Pt-Ag compound PtAg$_{2}$, (10$\bar{1}$1)-cut slab, about 11 Å thick ({511} on the underlying cubic axes), with Cu for the outermost Ag by PBEsol => ⟨d$_{NN}$⟩ 2.673 Å, thickness between the outermost atoms 10.11 Å, shortest interatomic distance between a substituted site and the remainder of the film 2.565 Å
LaSF [P-6m2], (11-20) surface, 12.3 Å film by HSE06 => ⟨d$_{NN}$⟩ 2.538 Å, slab thickness between the outermost nuclei 10.62 Å, shortest nearest-neighbor distance 2.281 Å
tetragonal Ta-Mo compound Ta$_{5}$Mo$_{3}$ [No. 123], (110) facet, 9.1 Å film by r²SCAN => ⟨d$_{NN}$⟩ 2.696 Å, slab thickness between the outermost nuclei 6.771 Å, shortest nearest-neighbor distance 2.656 Å
trigonal LaPtSbO$_{6}$ [No. 149], (11$\bar{2}$0) facet, 7.9 Å film by HSE06 => ⟨d$_{NN}$⟩ 1.973 Å, slab thickness between the outermost nuclei 7.146 Å, shortest nearest-neighbor distance 1.873 Å
cubic Cs$_{2}$SeCl$_{6}$ [No. 225], (110) facet, 14.5 Å film by HSE06 => ⟨d$_{NN}$⟩ 2.669 Å, slab thickness between the outermost nuclei 14.49 Å, shortest nearest-neighbor distance 2.336 Å
RhNbO4 [P2/c], (001) surface, 12.8 Å film by HSE06 => ⟨d$_{NN}$⟩ 1.915 Å, slab thickness between the outermost nuclei 11.91 Å, shortest nearest-neighbor distance 1.813 Å
YPtAu2 [I4/mmm], (100) surface, 6.1 Å film by r²SCAN => ⟨d$_{NN}$⟩ 2.910 Å, slab thickness between the outermost nuclei 4.187 Å, shortest nearest-neighbor distance 2.843 Å
orthorhombic strontium nitride SrN$_{6}$ [No. 70], (010) facet, 11.5 Å film by HSE06 => ⟨d$_{NN}$⟩ 1.374 Å, slab thickness between the outermost nuclei 10.00 Å, shortest nearest-neighbor distance 1.154 Å
tetragonal Ba-In-Bi compound BaIn$_{3}$Bi [No. 107], (100) facet, 4.9 Å film by PBEsol => ⟨d$_{NN}$⟩ 3.115 Å, shortest nearest-neighbor distance 2.901 Å
hexagonal Hf-Pd-Ni-Al compound Hf$_{3}$PdNi$_{2}$Al$_{3}$ [No. 189], (10$\bar{1}$0) facet, 18.0 Å film by r²SCAN => ⟨d$_{NN}$⟩ 2.572 Å, slab thickness between the outermost nuclei 16.67 Å, shortest nearest-neighbor distance 2.499 Å
Mg-Ni compound MgNi$_{5}$, (010)-cut slab, about 11 Å thick, with Au for the outermost Ni by PBEsol => ⟨d$_{NN}$⟩ 2.513 Å, thickness between the outermost atoms 11.11 Å, shortest interatomic distance between a substituted site and the remainder of the film 2.594 Å
monoclinic calcium phosphide CaP$_{4}$ [No. 14], (010) facet, 5.2 Å film by HSE06 => ⟨d$_{NN}$⟩ 2.242 Å, slab thickness between the outermost nuclei 3.941 Å, shortest nearest-neighbor distance 2.019 Å
tetragonal In$_{2}$AlAs$_{2}$Sb [No. 119], (100) facet, 8.6 Å film by HSE06 => ⟨d$_{NN}$⟩ 2.577 Å, slab thickness between the outermost nuclei 7.189 Å, shortest nearest-neighbor distance 2.432 Å
tetragonal Mg-Sc-Co compound MgSc$_{2}$Co [No. 123], (110) facet, 6.6 Å film by PBEsol => ⟨d$_{NN}$⟩ 2.690 Å, slab thickness between the outermost nuclei 4.477 Å, shortest nearest-neighbor distance 2.460 Å
NiAl2 [C2/m], (100) surface, 6.4 Å film by r²SCAN => ⟨d$_{NN}$⟩ 2.534 Å, slab thickness between the outermost nuclei 4.720 Å, shortest nearest-neighbor distance 2.467 Å
orthorhombic ordered Cs$_{0.75}$Na$_{0.25}$Te [No. 71], (010) facet, 16.1 Å film by r²SCAN => ⟨d$_{NN}$⟩ 3.221 Å, slab thickness between the outermost nuclei 15.86 Å, shortest nearest-neighbor distance 2.757 Å
BeAg2SnS4 [I-4], (100) facet, 8.4-Å-thick slab by HSE06 => ⟨d$_{NN}$⟩ 2.209 Å, slab thickness between the outermost nuclei 9.093 Å, shortest nearest-neighbor distance 1.975 Å
tetragonal Mg-Sc-Ir compound MgSc$_{3}$Ir$_{2}$ [No. 123], (110) facet, 6.6 Å film by r²SCAN => ⟨d$_{NN}$⟩ 2.738 Å, slab thickness between the outermost nuclei 4.762 Å, shortest nearest-neighbor distance 2.629 Å
tetragonal Rh-Ni compound Rh$_{4}$Ni$_{5}$ [No. 139], (100) facet, 3.9 Å film by r²SCAN => ⟨d$_{NN}$⟩ 2.449 Å, slab thickness between the outermost nuclei 2.486 Å, shortest nearest-neighbor distance 2.279 Å
AmOCl [P4/nmm], (100) surface, 3.9 Å film by PBEsol => ⟨d$_{NN}$⟩ 2.404 Å, slab thickness between the outermost nuclei 2.998 Å, shortest nearest-neighbor distance 2.181 Å
orthorhombic rubidium nickel sulfide Rb$_{2}$Ni$_{3}$S$_{4}$ [No. 69], (110) facet, 10.0 Å film by r²SCAN => ⟨d$_{NN}$⟩ 2.407 Å, slab thickness between the outermost nuclei 8.372 Å, shortest nearest-neighbor distance 2.058 Å
tetragonal barium platinum silicide BaPt$_{4}$Si$_{4}$ [No. 87], (100) facet, 16.9 Å film by r²SCAN => ⟨d$_{NN}$⟩ 2.478 Å, slab thickness between the outermost nuclei 15.48 Å, shortest nearest-neighbor distance 2.318 Å
rhombohedral Pb$_{4}$CdS$_{3}$Se$_{2}$ [No. 160], (11$\bar{2}$0) facet, 4.2 Å film by HSE06 => ⟨d$_{NN}$⟩ 2.679 Å, slab thickness between the outermost nuclei 2.175 Å, shortest nearest-neighbor distance 2.598 Å
monoclinic LaYFe$_{2}$CGe$_{2}$ [No. 8], (010) facet, 8.0 Å film by PBEsol => ⟨d$_{NN}$⟩ 2.159 Å, slab thickness between the outermost nuclei 6.242 Å, shortest nearest-neighbor distance 1.736 Å